Computed values

Crystal & Space group & System & experimental value & Functional & Remark & Result \\
\hline
BaTeS$_{3}$ & Pnma & - & - & r2SCAN+rVV10 & - & largest eigenvalue of κ$_{lat}$ (r2SCAN, phonon BTE, T = 300 K) 0.81 W/(m K) \\
ordered Mg$_{0.25}$Cd$_{0.75}$S & I$\bar{4}$2m & temperature: 300 & - & Boltzmann equation in r2SCAN+rVV10 & - & average κ$_{lat}$ (r2SCAN+vdW, 300 K) 7.21 W/(m K); κ$_{lat}$ along the lowest-conductivity axis (T = 300 K, BTE, r²SCAN) 6.74 W/(m K); κ$_{ph}$ anisotropy ratio (max/min, 300 K, r2SCAN-BTE) 1.11; mean fractional phonon linewidth at T = 300 K from r²SCAN Boltzmann transport calculations 1.26 %; coherence fraction κ$_{C}$/(κ$_{P}$ + κ$_{C}$) at 300 K from r2SCAN BTE calculations 1.44 % \\
TeSe & P1 & - & TeSe (phase not stated): refractive index 2.8 (film, at 550 nm) & an independent-particle absorption spectrum (r2SCAN, shifted to HSE06's gap) & - & theoretical absorption onset offset E$_{onset}$ − E$_{g}$ 0.08 eV; optical birefringence at 589 nm 0.975; 589 nm refractive index 5.98 \\
Bi4ZnO9 & P2/c & - & - & r²SCAN & - & net spin moment 0.00 μ_B/atom \\
DyAsTe & Pnma & - & - & HSE & 4f levels left out & theoretical band-gap energy 0.59 eV \\
Mo2BC & Cmcm & (010) surface & - & r²SCAN & - & workfunction 4.12 eV \\
Nb3Mo2Ru & Cmmm & - & - & r²SCAN & - & hyperbolic window width ΔE 0.00 eV; metric chroma (C*) 4; color coordinate L* 83; a* (redness/greenness) 1; CIELAB b* 4; smallest eigenvalue of the plasma frequency tensor 5.25 eV \\
Ba$_{3}$Bi$_{5}$ & Fdd2 & (031) slab & - & r2SCAN+rVV10 & - & surface energy γ 0.51 J m-2 \\